Calculations on BaAl$_{2}$H$_{8}$ (No. 166) with r2SCAN meta-GGA yield a first-neighbor distance r(Al–H) of 1.61 angstrom and a first-neighbor distance r(Ba–H) of 2.64 angstrom.